Within r2SCAN+rVV10, the reaction GaCl3(g) → GaCl2* + Cl* (dissociative adsorption; GaCl2 goes to the As atom and Cl to the Ga atom) at the two atoms of one dimer (bare Ga and bare As) on GaAs (001) (clean, c(4x4) alpha phase) (the dimer is the middle one of its block, 1.28 nm² cell) is found to have a Ga-As distance at the transition state (a bond that the reaction forms) of 2.84 Å, a Cl-Ga distance at the transition state (a bond that the reaction forms) of 2.24 Å, a Ga-Cl distance at the transition state (a bond that the reaction breaks) of 2.95 Å and a lower bound on the transition state's imaginary frequency of 61 cm-1.